compound; system; method; remark; result
the reaction Rh(EtCp)(cod)* + O* → Rh(cyclo[CCH2CH2CHCHCH2CH2CH])(EtCp)* + OH* on Rh(211); cod: 1,5-cyclooctadiene; harmonic transition-state theory on RPBE//rev-vdW-DF2; the barrier may be far too high, as the path may not begin at the reactant's lowest pose; "log10 k_fwd (s⁻¹ per site, unit coverages) at 200 °C 1.8; log10 k_fwd (s⁻¹ per site, unit coverages) at 300 °C 3.6; log10 k_fwd (s⁻¹ per site, unit coverages) at 400 °C 4.9; log10 of the reverse reaction rate per site in s⁻¹ at unit coverages and 300 °C -8.8"
reaction Al(OH)2(H2O)-OAl(OH)2(H2O) + HO2⁻ (aq, Al-O cleavage, anion O-O bond kept, Al2O3 cluster model); 3 additional explicit waters, etchant concentration 1 mol/L, via initial coordination of the entering group to the metal; ωB97M-V/SMD//B3LYP-D4; "this method missed its lab check; the metal has fewer neighbors than in many solids, so may react far more easily than its film; the metal may hold too few waters; ωB97M-V's barriers on metals are below measured ones; forms with a further bridge, which can be much lower, were left out"; "overall free-energy barrier ΔG‡ (25 °C, largest climb from the reactants or any earlier minimum) 49.1 kJ/mol; log10 of the pseudo-first-order Eyring rate constant per bond in s⁻¹ at 25 °C and 1 mol/L etchant 4.2"
H2SO4-assisted hydrolysis of the Si–O bond in the SiO2 cluster model Si(OH)2F-OSiH3 in aqueous solution; 3 more waters included explicitly, 1 mol dm⁻³ etchant with its components already associated, proceeds associatively; ωB97M-V/SMD//B3LYP-D4; this method missed its lab check; "overall free-energy barrier ΔG‡ (25 °C, largest climb from the reactants or any earlier minimum) 63.7 kJ/mol; log10 of the Eyring rate constant per bond (s⁻¹) at 25 °C and 1 M preassociated etchant 1.6"
gas-phase dissociative ionization e⁻ + imidazole → C3H3N2⁺ (SMILES C1=CN=C[N]1) + H + 2 e⁻; -; PBE0-D3(BJ)//ωB97X-D3(BJ); -; thermochemical threshold E_th(0 K) 13.78 eV
amorphous In-Ga-Zn oxide (In:Ga:Zn = 2:1:2); O vacancy holding two H (charge +2); DFT-r2SCAN; "not checked against measurements; a learned potential made the glass; without the cell's charged background, about 0.2 eV higher per unit of positive charge; with the core hole its sign may differ; some sites aren't minima in HSE06"; "site-averaged initial-state chemical shift of the O 1s binding energy (mean for O up to 4 Å from the defect, OH groups excluded, relative to their own defect-free values, 4 defect sites) 0.16 eV; initial-state O 1s BE shift (avg. over non-OH O within 4 Å of the defect vs. same atoms without it, min. of 4 sites) 0.09 eV; ΔBE(O 1s) (initial state, with defect minus without for the same atoms, mean over non-OH O at r ≤ 4 Å from the defect, max over 4 sites) 0.21 eV"
amorphous InGaO_x (In/Ga = 1/5); "Ga atom (bonded to 5 O; 3.05 Å from the defect) at interstitial H (charge -1; as a hydroxyl; nearest metals Ga at 2.5 Å, In at 2.6 Å, Ga at 2.7 Å, Ga at 3.0 Å and Ga at 3.1 Å)"; DFT-r2SCAN; "not checked against measurements; a learned potential made the glass; metals trap two of the electrons, and in HSE06 such forms are almost never as stable as charge +1; without the cell's charged background, about 0.2 eV higher per unit of positive charge; with the core hole its sign may differ"; "Ga 1s BE shift (initial state only) vs. mean Ga BE of the defect-free film 0.13 eV; Ga 1s binding energy shift without final-state effects, relative to the same atom in the absence of the defect 0.11 eV"
Sn(NMe2)4 adsorbed on bare C54-TiSi2(001); associative (non-dissociative) adsorption at 0.64 nm⁻²; r²SCAN+rVV10; "partly dissociated, with a bond stretched by over 18%; the thin slab distorts; the surface is metastable, as it has a lower form; at best metastable, as a reacted form is lower in r2SCAN+rVV10"; "total Bader charge summed over the adsorbate atoms, net of nuclear charge -0.67 e; adsorption-induced work function change -0.26 eV"
Ge–O bond cleavage in GeCl3-OGeH3 (a cluster model of GeO2) by F⁻ in aqueous solution; 1 M etchant, 3 more waters treated explicitly, associative channel; r²SCAN-D4/SMD//B3LYP-D4; "this method missed its lab check; the change with temperature is unreliable; rough, as its top isn't a saddle"; log10 of the pseudo-first-order Eyring rate constant per bond in s⁻¹ at 80 °C and 1 mol/L etchant 5.2
Cl at the Σ17 (530)[001] symmetric tilt grain boundary in bcc Mo; one solute atom per 0.87 nm²; DFT-r2SCAN; not checked against measurements; surface segregation energy from a substitutional site in bulk Mo, solute left at its as-cleaved site (negative if bound) -6.13 eV
Ta2O5 glass; one Ar atom, most stable site in a single supercell, center 2.35 Å from the nearest unperturbed host atom, shortest guest–host distance d(Ar–O) = 2.63 Å, static; r²SCAN+rVV10; a learned potential made the glass; "argon partial charge from Bader analysis 0.00 e; largest single-atom displacement of the glass network 0.30 Å; glass deformation energy E_def 0.24 eV"
NO adsorbed on Si-terminated NiSi2(111); -; detailed balance with unit sticking on RPBE//rev-vdW-DF2; "the same calculation in rev-vdW-DF2 missed its lab check on binding energies; the surface itself rearranges"; "log₁₀ of the desorption rate coefficient in s⁻¹ at 200 °C 7.6; log₁₀ of the desorption rate coefficient in s⁻¹ at 300 °C 9.3; log₁₀ of the desorption rate coefficient in s⁻¹ at 400 °C 10.4"
gas-phase reaction Hf(OEt)4 + HF → HfF(OEt)3 + EtOH; -; CCSD(T)//PBE0-D3(BJ); not checked against measurements; heat of reaction at 298 K (ΔH, negative if exothermic) -42.4 kJ/mol